Computed values

Formula	Symmetry	Functional	Result
monoclinic Cs3CmF6	P2_1/c	r2SCAN	net magnetic moment 7 μB per formula unit; net magnetization 0.33 T
orthorhombic CeCmBr6	Amm2	r²SCAN+rVV10	net magnetic moment 0.00 μB per formula unit
trigonal Rb2CmBr6	P-3m1	r²SCAN+rVV10	net magnetic moment 6 μB per formula unit; net magnetization 0.23 T; spin polarization at the Fermi level 99 %
monoclinic Ra2CmF8	C2/m	r2SCAN	net magnetic moment 6 μB per formula unit; net magnetization 0.38 T
CmTiO4	P2/c	r2SCAN	net magnetic moment 6 μB per formula unit; net magnetization 0.97 T; spin polarization at the Fermi level 100 %
tetragonal ThCmO4	I4_1/amd	r2SCAN	net magnetic moment 0.00 μB per formula unit
NpCmPo6	Amm2	r²SCAN+rVV10	net magnetic moment 3.85 μB per formula unit; net magnetization 0.16 T; spin polarization at the Fermi level 23 %
CmAsO3	P21/m	r2SCAN	net magnetic moment 0.00 μB per formula unit
monoclinic YCr4Cm3O12	Pm	r²SCAN+U	net magnetic moment 7 μB per formula unit; net magnetization 0.36 T
monoclinic NaFeCmWO6	P2_1	r²SCAN+U	net magnetic moment 0.00 μB per formula unit
cubic Fr2NaCmI6	Fm-3m	r²SCAN+rVV10	net magnetic moment 7 μB per formula unit; net magnetization 0.18 T
AuCm3O6	P-1	r2SCAN	net magnetic moment 0.00 μB per formula unit
SrCm2O4	Cmcm	r2SCAN	net magnetic moment 0.00 μB per formula unit
cubic Fr2LiCmBr6	Fm-3m	r²SCAN+rVV10	net magnetic moment 7 μB per formula unit; net magnetization 0.24 T
trigonal K3CmSb2O6	P-3m1	r2SCAN	net magnetic moment 0.00 μB per formula unit
cubic Cs2KCmI6	Fm-3m	r²SCAN+rVV10	net magnetic moment 7 μB per formula unit; net magnetization 0.16 T
monoclinic Rb2CmTe3O12	C2/m	r2SCAN	net magnetic moment 0.00 μB per formula unit
orthorhombic NaCmSiO4	Pnma	r2SCAN	net magnetic moment 0.00 μB per formula unit
monoclinic Ba4Mn3CmO12	C2/m	r²SCAN+U	net magnetic moment 0.00 μB per formula unit
Sr2CmRuO6	P21/c	r2SCAN	net magnetic moment 4 μB per formula unit; net magnetization 0.33 T
cubic Ba2FeCmO6	Fm-3m	r²SCAN+U	net magnetic moment 10 μB per formula unit; net magnetization 0.81 T; spin polarization at the Fermi level 100 %
cubic Pb2Cm2O7	Fd-3m	r2SCAN	net magnetic moment 0.00 μB per formula unit
orthorhombic FrZnCmSe3	Cmcm	r²SCAN+rVV10	net magnetic moment 0.00 μB per formula unit
triclinic BaSrCmNbO6	P-1	r2SCAN	net magnetic moment 0.00 μB per formula unit
tetragonal RaCoCm2S5	I4/mcm	r2SCAN	net magnetic moment 0.00 μB per formula unit
monoclinic K3Cm(PO4)2	P2_1/m	r2SCAN	net magnetic moment 0.00 μB per formula unit
Ba2MnCmO6	Fm-3m	r²SCAN+U	net magnetic moment 9 μB per formula unit; net magnetization 0.74 T; spin polarization at the Fermi level 100 %
Cm2ReO5	I4/m	r2SCAN	net magnetic moment 0.00 μB per formula unit